At the DFT (PBEsol) level, ordered Mg$_{0.25}$Cd$_{0.5}$Hg$_{0.25}$Se (#156) shows a single-crystal elastic constant C33 of 77.84 GPa, a single-crystal elastic constant C44 of 12.56 GPa, a Poisson's ratio from the Hill-averaged bulk and shear moduli of 0.369, a polycrystalline longitudinal sound velocity of 3.493 km/s, a transverse elastic wave velocity in the polycrystal of 1.593 km/s and a Debye temperature from elastic constants of 176.4 K.
According to DFT (PBEsol), ordered AlSe$_{0.5}$S$_{0.5}$ (#160) (cell parameters taken from In$_{2}$SeS) (remark: doubtful: the gap is so narrow that the bands may be crossed or inverted) has a computed smallest direct gap of 0.417 eV.